* beta-Si3N4 (space group P63/m), interstitial Si, charge +1, spin 1/2, about S6 symmetry, nucleus: N with 3 Si at 1.73 to 1.74 Å, 3.25 Å from the atom with the most spin, mean of 6 alike: DD-PBE0 on HSE06 geometries a_iso(¹⁴N) 2.34 MHz, ¹⁴N dipolar HFCC A_dip (A∥ = A_iso + 2A_dip) 0.76 MHz, ¹⁴N NQCC -2.36 MHz, Voronoi atomic spin population ρ 0.022 electrons